amorphous In-Ga-Zn oxide (In:Ga:Zn = 1:2:1), O atom (bonded to 1 In, 2 Ga and 1 Zn; 2.48 Å from the defect) at an O vacancy holding one H (charge +1; as H on metal; the missing O was bonded to 1 Ga and 3 Zn; nearest metals Zn at 1.7 Å, Zn at 1.9 Å, Zn at 2.1 Å, Ga at 2.7 Å and In at 3.5 Å) by r2SCAN (remark: not checked against measurements; a learned potential made the glass; without the cell's charged background, about 0.2 eV higher per unit of positive charge; with the core hole its sign may differ) → initial-state O 1s binding-energy shift (relative to its element's mean in the defect-free film) 0.24 eV, initial-state O 1s binding-energy shift (relative to the same atom without the defect) 0.64 eV
amorphous-phase InGaZnO4, O atom (bonded to 2 Ga and 1 Zn; 3.45 Å from the defect) at interstitial H (charge -1; as a hydroxyl; nearest metals Ga at 2.3 Å, In at 2.4 Å, Ga at 2.4 Å, Ga at 2.6 Å and In at 3.0 Å) by r2SCAN (remark: not checked against measurements; a learned potential made the glass; metals trap two of the electrons, and in HSE06 such forms are almost never as stable as charge +1; includes a lasting rearrangement of the glass; without the cell's charged background, about 0.2 eV higher per unit of positive charge; with the core hole its sign may differ) → initial-state O 1s binding-energy shift (relative to its element's mean in the defect-free film) -0.09 eV, initial-state O 1s binding-energy shift (relative to the same atom without the defect) -0.18 eV
amorphous mixed oxide of indium, gallium and zinc in the atomic proportions 2:2:1, O atom (bonded to 2 In and 1 Ga; 3.84 Å from the defect) at interstitial H (charge -1; as a hydroxyl; nearest metals Ga at 2.7 Å, Zn at 2.7 Å, In at 2.9 Å, In at 2.9 Å and In at 3.1 Å) by r2SCAN (remark: not checked against measurements; a learned potential made the glass; metals trap two of the electrons, and in HSE06 such forms are almost never as stable as charge +1; without the cell's charged background, about 0.2 eV higher per unit of positive charge; with the core hole its sign may differ) → initial-state O 1s binding-energy shift (relative to its element's mean in the defect-free film) 0.20 eV, initial-state O 1s binding-energy shift (relative to the same atom without the defect) -0.04 eV
amorphous Ga-Zn oxide (Ga:Zn = 1:5), O atom (bonded to 1 Ga and 3 Zn; 2.94 Å from the defect) at interstitial H (charge -1; as H on metal; nearest metals Zn at 1.7 Å, Zn at 1.8 Å, Zn at 2.6 Å, Zn at 3.3 Å and Zn at 3.3 Å) by r2SCAN (remark: not checked against measurements; a learned potential made the glass; usually not the lowest form at this charge; without the cell's charged background, about 0.2 eV higher per unit of positive charge; with the core hole its sign may differ) → initial-state O 1s binding-energy shift (relative to its element's mean in the defect-free film) 0.33 eV, initial-state O 1s binding-energy shift (relative to the same atom without the defect) -0.10 eV
amorphous mixed oxide of indium, gallium and zinc in the atomic proportions 4:2:3, O atom (bonded to 1 In, 1 Ga and 1 Zn; 2.30 Å from the defect) at interstitial H (charge +1; as a hydroxyl; nearest metals Zn at 2.5 Å, In at 2.6 Å, Ga at 2.6 Å, In at 3.3 Å and Ga at 3.4 Å) by r2SCAN (remark: not checked against measurements; a learned potential made the glass; includes a lasting rearrangement of the glass; without the cell's charged background, about 0.2 eV higher per unit of positive charge; with the core hole its sign may differ) → initial-state O 1s binding-energy shift (relative to its element's mean in the defect-free film) -0.16 eV, initial-state O 1s binding-energy shift (relative to the same atom without the defect) -0.03 eV
indium gallium oxide (amorphous, 1 In per 5 Ga), O atom (bonded to 2 In and 2 Ga; 3.96 Å from the defect) at an O vacancy holding two H (charge +2; as one H on metal and a hydroxyl; the missing O was bonded to 1 In and 3 Ga; nearest metals Ga at 1.9 Å, Ga at 2.2 Å, Ga at 2.3 Å, In at 2.5 Å and Ga at 3.6 Å) by r2SCAN (remark: not checked against measurements; a learned potential made the glass; without the cell's charged background, about 0.2 eV higher per unit of positive charge; with the core hole its sign may differ) → initial-state O 1s binding-energy shift (relative to its element's mean in the defect-free film) -0.04 eV, initial-state O 1s binding-energy shift (relative to the same atom without the defect) 0.40 eV
amorphous mixed oxide of indium, gallium and zinc in the atomic proportions 2:1:1, O atom (bonded to 2 In and 2 Zn; 3.31 Å from the defect) at interstitial H (charge +1; as a hydroxyl; nearest metals Zn at 2.6 Å, In at 2.6 Å, In at 2.6 Å, Zn at 3.0 Å and Ga at 3.0 Å) by r2SCAN (remark: not checked against measurements; a learned potential made the glass; without the cell's charged background, about 0.2 eV higher per unit of positive charge; with the core hole its sign may differ) → initial-state O 1s binding-energy shift (relative to its element's mean in the defect-free film) 0.17 eV, initial-state O 1s binding-energy shift (relative to the same atom without the defect) 0.05 eV
amorphous mixed oxide of indium, gallium and zinc in the atomic proportions 2:3:1, O atom (bonded to 2 In, 1 Ga and 1 Zn; 2.92 Å from the defect) at interstitial H (charge -1; as a hydroxyl; nearest metals Zn at 2.4 Å, In at 2.5 Å, In at 2.5 Å, In at 2.6 Å and In at 2.9 Å) by r2SCAN (remark: not checked against measurements; a learned potential made the glass; metals trap two of the electrons, and in HSE06 such forms are almost never as stable as charge +1; includes a lasting rearrangement of the glass; without the cell's charged background, about 0.2 eV higher per unit of positive charge; with the core hole its sign may differ) → initial-state O 1s binding-energy shift (relative to its element's mean in the defect-free film) -0.11 eV, initial-state O 1s binding-energy shift (relative to the same atom without the defect) -0.05 eV
amorphous mixed oxide of indium, gallium and zinc in the atomic proportions 1:1:2, O atom (bonded to 1 In and 2 Zn; 2.42 Å from the defect) at an O vacancy holding one H (charge -1; as H on metal; the missing O was bonded to 2 In and 2 Zn; nearest metals Zn at 1.6 Å, In at 1.9 Å, Zn at 2.3 Å, In at 2.8 Å and Zn at 3.5 Å) by r2SCAN (remark: not checked against measurements; a learned potential made the glass; metals trap two of the electrons, and in HSE06 such forms are almost never as stable as charge +1; without the cell's charged background, about 0.2 eV higher per unit of positive charge; with the core hole its sign may differ) → initial-state O 1s binding-energy shift (relative to its element's mean in the defect-free film) -0.34 eV, initial-state O 1s binding-energy shift (relative to the same atom without the defect) -0.13 eV
amorphous mixed oxide of indium, gallium and zinc in the atomic proportions 1:3:6, O atom (bonded to 2 Ga and 1 Zn; to 1 In, 2 Ga and 1 Zn without the defect; 3.60 Å from the defect) at interstitial H (charge +1; as a hydroxyl; nearest metals Ga at 2.3 Å, Zn at 2.5 Å, In at 2.6 Å, In at 2.9 Å and Ga at 2.9 Å) by r2SCAN (remark: not checked against measurements; a learned potential made the glass; without the cell's charged background, about 0.2 eV higher per unit of positive charge; with the core hole its sign may differ) → initial-state O 1s binding-energy shift (relative to its element's mean in the defect-free film) -0.40 eV, initial-state O 1s binding-energy shift (relative to the same atom without the defect) -0.30 eV
amorphous-phase Ga2O3, O atom (bonded to 3 Ga; 2.53 Å from the defect) at an O vacancy holding one H (charge -1; as H on metal; the missing O was bonded to 3 Ga; nearest metals Ga at 1.1 Å, Ga at 1.6 Å, Ga at 2.5 Å, Ga at 3.1 Å and Ga at 3.4 Å) by r2SCAN (remark: not checked against measurements; a learned potential made the glass; metals trap two of the electrons, and in HSE06 such forms are almost never as stable as charge +1; without the cell's charged background, about 0.2 eV higher per unit of positive charge; with the core hole its sign may differ) → initial-state O 1s binding-energy shift (relative to its element's mean in the defect-free film) -0.63 eV, initial-state O 1s binding-energy shift (relative to the same atom without the defect) -0.76 eV
amorphous mixed oxide of indium, gallium and zinc in the atomic proportions 1:1:4, O atom (neighbours Zn at 1.93 Å (which has 4 O), Zn at 1.96 Å (4 O), Zn at 1.98 Å (3 O), Zn at 2.01 Å (4 O); 2.6 Å from the defect) at an O vacancy holding one H (charge +1; as H on metal; the missing O was bonded to 1 In and 3 Zn; nearest metals Zn at 1.7 Å, Zn at 1.9 Å, In at 2.2 Å, Zn at 2.5 Å and Ga at 3.6 Å) by r2SCAN (remark: not checked against measurements; a learned potential made the glass; without the cell's charged background, about 0.2 eV higher per unit of positive charge; with the core hole its sign may differ) → initial-state O 1s binding-energy shift (relative to its element's mean in the defect-free film) 0.09 eV, initial-state O 1s binding-energy shift (relative to the same atom without the defect) 0.50 eV
amorphous mixed oxide of indium, gallium and zinc in the atomic proportions 2:1:2, O atom (bonded to 3 In and 1 Zn; 3.76 Å from the defect) at interstitial H (charge +1; as a hydroxyl; nearest metals In at 2.6 Å, In at 2.7 Å, Zn at 2.7 Å, Zn at 2.8 Å and Zn at 3.0 Å) by r2SCAN (remark: not checked against measurements; a learned potential made the glass; without the cell's charged background, about 0.2 eV higher per unit of positive charge; with the core hole its sign may differ) → initial-state O 1s binding-energy shift (relative to its element's mean in the defect-free film) 0.44 eV, initial-state O 1s binding-energy shift (relative to the same atom without the defect) 0.28 eV
amorphous In-Ga-Zn oxide (In:Ga:Zn = 3:1:2), O atom (bonded to 3 In and 1 Ga; 2.75 Å from the defect) at an O vacancy holding two H (charge 0; as two H on metals; the missing O was bonded to 2 In, 1 Ga and 1 Zn; nearest metals In at 2.1 Å, In at 2.1 Å, Ga at 2.3 Å, Zn at 2.8 Å and Ga at 3.3 Å) by r2SCAN (remark: not checked against measurements; a learned potential made the glass; includes a lasting rearrangement of the glass; with the core hole its sign may differ) → initial-state O 1s binding-energy shift (relative to its element's mean in the defect-free film) 0.16 eV, initial-state O 1s binding-energy shift (relative to the same atom without the defect) -0.08 eV
amorphous-phase In2O3, O atom (bonded to 4 In; 3.99 Å from the defect) at an O vacancy holding one H (charge +1; as H on metal; the missing O was bonded to 3 In; nearest metals In at 2.2 Å, In at 2.2 Å, In at 2.3 Å, In at 3.8 Å and In at 3.8 Å) by r2SCAN (remark: not checked against measurements; a learned potential made the glass; without the cell's charged background, about 0.2 eV higher per unit of positive charge; with the core hole its sign may differ) → initial-state O 1s binding-energy shift (relative to its element's mean in the defect-free film) 0.75 eV, initial-state O 1s binding-energy shift (relative to the same atom without the defect) 0.05 eV
gallium zinc oxide (amorphous, 5 Ga per 1 Zn), O atom (bonded to 2 Ga and 1 Zn; 3.58 Å from the defect) at an O vacancy (charge +2; the missing O was bonded to 1 Ga and 2 Zn; nearest metals Ga at 2.3 Å, Zn at 2.9 Å, Ga at 2.9 Å, Zn at 2.9 Å and Ga at 3.3 Å) by r2SCAN (remark: not checked against measurements; a learned potential made the glass; without the cell's charged background, about 0.2 eV higher per unit of positive charge; with the core hole its sign may differ) → initial-state O 1s binding-energy shift (relative to its element's mean in the defect-free film) -0.40 eV, initial-state O 1s binding-energy shift (relative to the same atom without the defect) 0.07 eV
amorphous mixed oxide of indium, gallium and zinc in the atomic proportions 2:1:3, O atom (bonded to 1 In, 1 Ga and 2 Zn; 3.80 Å from the defect) at interstitial H (charge -1; as a hydroxyl; nearest metals Zn at 2.4 Å, Zn at 2.5 Å, In at 2.6 Å, In at 2.6 Å and In at 2.7 Å) by r2SCAN (remark: not checked against measurements; a learned potential made the glass; metals trap two of the electrons, and in HSE06 such forms are almost never as stable as charge +1; includes a lasting rearrangement of the glass; without the cell's charged background, about 0.2 eV higher per unit of positive charge; with the core hole its sign may differ) → initial-state O 1s binding-energy shift (relative to its element's mean in the defect-free film) -0.24 eV, initial-state O 1s binding-energy shift (relative to the same atom without the defect) -0.21 eV
amorphous mixed oxide of indium, gallium and zinc in the atomic proportions 3:1:1, O atom (bonded to 3 In and 1 Zn; to 2 In and 1 Zn without the defect; 1.91 Å from the defect) at an O vacancy holding one H (charge -1; as H on metal; the missing O was bonded to 2 In and 1 Zn; nearest metals In at 1.6 Å, In at 2.1 Å, In at 2.2 Å, Zn at 2.6 Å and Zn at 3.1 Å) by r2SCAN (remark: not checked against measurements; a learned potential made the glass; it may ionize in a larger cell; metals trap two of the electrons, and in HSE06 such forms are almost never as stable as charge +1; without the cell's charged background, about 0.2 eV higher per unit of positive charge; with the core hole its sign may differ) → initial-state O 1s binding-energy shift (relative to its element's mean in the defect-free film) -0.27 eV, initial-state O 1s binding-energy shift (relative to the same atom without the defect) 0.07 eV
amorphous In-Zn oxide (In:Zn = 1:1), O atom (bonded to 2 In and 2 Zn; 3.02 Å from the defect) at an O vacancy holding one H (charge +1; as H on metal; the missing O was bonded to 1 In and 3 Zn; nearest metals Zn at 1.9 Å, In at 1.9 Å, Zn at 2.1 Å, Zn at 2.6 Å and Zn at 3.3 Å) by r2SCAN (remark: not checked against measurements; a learned potential made the glass; without the cell's charged background, about 0.2 eV higher per unit of positive charge; with the core hole its sign may differ) → initial-state O 1s binding-energy shift (relative to its element's mean in the defect-free film) 0.46 eV, initial-state O 1s binding-energy shift (relative to the same atom without the defect) -0.03 eV
indium zinc oxide (amorphous, 2 In per 1 Zn), O atom (bonded to 2 In and 1 Zn; 3.61 Å from the defect) at an O vacancy holding two H (charge 0; as two H on metals; the missing O was bonded to 4 In; nearest metals In at 2.1 Å, In at 2.2 Å, In at 2.7 Å, In at 3.0 Å and In at 3.5 Å) by r2SCAN (remark: not checked against measurements; a learned potential made the glass; the structure isn't a minimum in HSE06; with the core hole its sign may differ) → initial-state O 1s binding-energy shift (relative to its element's mean in the defect-free film) -0.44 eV, initial-state O 1s binding-energy shift (relative to the same atom without the defect) 0.26 eV
indium zinc oxide (amorphous, 1 In per 3 Zn), O atom (bonded to 2 In and 2 Zn; to 3 In and 2 Zn without the defect; 3.57 Å from the defect) at interstitial H (charge -1; as a hydroxyl; nearest metals Zn at 2.4 Å, Zn at 2.4 Å, In at 2.5 Å, In at 2.6 Å and Zn at 3.4 Å) by r2SCAN (remark: not checked against measurements; a learned potential made the glass; it may ionize in a larger cell; metals trap two of the electrons, and in HSE06 such forms are almost never as stable as charge +1; without the cell's charged background, about 0.2 eV higher per unit of positive charge; with the core hole its sign may differ) → initial-state O 1s binding-energy shift (relative to its element's mean in the defect-free film) 0.21 eV, initial-state O 1s binding-energy shift (relative to the same atom without the defect) 0.06 eV
amorphous mixed oxide of indium, gallium and zinc in the atomic proportions 5:1:3, O atom (bonded to 3 In and 1 Zn; 3.42 Å from the defect) at interstitial H (charge -1; as a hydroxyl; nearest metals Zn at 2.4 Å, Zn at 2.4 Å, In at 2.7 Å, In at 2.7 Å and Ga at 2.7 Å) by r2SCAN (remark: not checked against measurements; a learned potential made the glass; it may ionize in a larger cell; metals trap two of the electrons, and in HSE06 such forms are almost never as stable as charge +1; without the cell's charged background, about 0.2 eV higher per unit of positive charge; with the core hole its sign may differ) → initial-state O 1s binding-energy shift (relative to its element's mean in the defect-free film) 0.24 eV, initial-state O 1s binding-energy shift (relative to the same atom without the defect) 0.13 eV
indium gallium oxide (amorphous, 3 In per 1 Ga), O atom (bonded to 4 In; 2.79 Å from the defect) at interstitial H (charge -1; as H on metal; nearest metals In at 1.9 Å, In at 2.0 Å, Ga at 2.8 Å, Ga at 3.2 Å and In at 3.4 Å) by r2SCAN (remark: not checked against measurements; a learned potential made the glass; usually not the lowest form at this charge; without the cell's charged background, about 0.2 eV higher per unit of positive charge; with the core hole its sign may differ) → initial-state O 1s binding-energy shift (relative to its element's mean in the defect-free film) -0.03 eV, initial-state O 1s binding-energy shift (relative to the same atom without the defect) -0.27 eV
amorphous In-Zn oxide (In:Zn = 5:1), O atom (bonded to 3 In; 2.98 Å from the defect) at an O vacancy holding one H (charge +1; as H on metal; the missing O was bonded to 1 In and 2 Zn; nearest metals In at 1.8 Å, Zn at 2.1 Å, Zn at 2.7 Å, In at 3.6 Å and In at 3.6 Å) by r2SCAN (remark: not checked against measurements; a learned potential made the glass; without the cell's charged background, about 0.2 eV higher per unit of positive charge; with the core hole its sign may differ) → initial-state O 1s binding-energy shift (relative to its element's mean in the defect-free film) 0.11 eV, initial-state O 1s binding-energy shift (relative to the same atom without the defect) 0.23 eV